Computed values

Compound; Symmetry; System; Functional; Magnetic moment of Re at the transition state [μ_B]; Saddle-point relaxation volume [Å3]; Nearest rhenium-aluminum distance at the transition state [Å]
nickel monoaluminide; #221; vacancy-assisted Re migration, on Ni's site, paired with a vacancy of Ni; r2SCAN meta-GGA; 0; 5.7; 2.40